* cubic Y2O3 (Ia-3), N on O's site next to a vacancy of Y, charge -1, spin 1/2, on the Y site with 6 O at a mean 2.28 Å, about C1 symmetry: r2SCAN on HSE06 geometries (remark: this charge is never the stable one) net unpaired spin on all nitrogen atoms combined 0.72 electrons, net unpaired spin on all oxygen atoms combined 0.26 electrons, net unpaired spin on all yttrium atoms combined 0.02 electrons
* sinoite (Si2N2O), point defect Ni(Si), q = +1, S = 5/2, approximately C1 symmetry: HSE06 net unpaired spin on all nitrogen atoms combined 2.58 electrons, net unpaired spin on all nickel atoms combined 1.98 electrons, net unpaired spin on all oxygen atoms combined 0.39 electrons, net unpaired spin on all silicon atoms combined 0.06 electrons
* rutile SnO2, N(O)–Zn(Sn) center, q = 0, S = 1/2, approximately C1 symmetry: r2SCAN on HSE06 geometries net unpaired spin on all nitrogen atoms combined 0.67 electrons, net unpaired spin on all oxygen atoms combined 0.31 electrons, net unpaired spin on all tin atoms combined 0.00 electrons, net unpaired spin on all zinc atoms combined 0.02 electrons